Computed values

Q³ α-cristobalite SiO2(101) surface (4.9 SiOH nm⁻²), band of the O-H stretch of OH bonded to Si (one mode per cell) at the reacting site after the step Hf-O-H* + TiCl4 → Hf-O-TiCl3* + HCl (earlier: HfCl4 binds at O-H and loses Cl as HCl, then H2O replaces the grafted group's Cl with OH, releasing HCl (three times)), supercell cross-section 1.6 nm² by DFT (PBEsol) (remark: the product may have lower forms) => mean length of the stretching bonds 0.975 Å
amorphous InGaZnO4 with a surface OH density of 6.9 nm⁻², band of the Ga-O stretch of OH bonded to Ga and Mo (one mode per cell) at the reacting site after the step O-H* + MoO2Cl2 → O-MoO2Cl* + HCl, supercell cross-section 1.2 nm² by DFT (PBEsol) (remark: one small patch, and a learned potential made the glass; the product may have lower forms) => mean length of the stretching bonds 1.860 Å
amorphous HfO2 with a surface OH density of 6.7 nm⁻², band of the symmetric Si-C stretch of CH3 bonded to Si (one mode per cell) at the reacting site after the step O-H* + SiMe3(NMe2) → O-SiMe3* + HNMe2, supercell cross-section 1.2 nm² by DFT (PBEsol) (remark: one small patch, and a learned potential made the glass; the product may have lower forms) => mean length of the stretching bonds 1.879 Å
pristine Si(001)(2×1), band of the Si-O stretch of OH bonded to Si (mixed with the motion of the slab's own bonds; bend of OH bonded to Si; one mode per cell) at the reacting site after the step H2O(g) → OH* + H* (at the two atoms of one dimer (bare Si and bare Si)), supercell cross-section 2.4 nm² by DFT (PBEsol) (remark: the product may have lower forms) => mean length of the stretching bonds 1.667 Å
bare MgO(100), band of the antisymmetric N-C stretch of CH3 bonded to N (one mode per cell) at the reacting site after the step SiMe3(NMe2) → SiMe3* + NMe2*, 1.4 nm² cell by HSE06-D3(BJ) (remark: the product may have lower forms) => mean length of the stretching bonds 1.431 Å
clean (111) surface of iridium, band of the Mo-Cl stretch of Cl bonded to Mo (one mode per cell) at the reacting site after the step MoO2Cl2 → MoOCl2* + O*, supercell cross-section 1.0 nm² by DFT (PBEsol) (remark: the product may have lower forms) => mean length of the stretching bonds 2.249 Å
bare GaN(10-10), band of the antisymmetric C-H stretch of CH3 bonded to Si (the highest in wavenumber of 3 such; 2 modes per cell) at the reacting site after the step SiMe3(NMe2) → SiMe3* + NMe2*, 1.0 nm² cell by DFT (PBEsol) (remark: the product may have lower forms) => mean length of the stretching bonds 1.100 Å
zinc-blende ZnS(110), with one H2S for each top Zn, a third of them split into SH and H, band of the antisymmetric Hf-Cl stretch of Cl bonded to Hf (one mode per cell) at the reacting site after the step S-H* + HfCl4 → S-HfCl3* + HCl, 1.2 nm² cell by r2SCAN+rVV10 (remark: the product may have lower forms) => mean length of the stretching bonds 2.349 Å, Cartesian force constant between the bond's two atoms (along the bond) 11.4 eV/Å²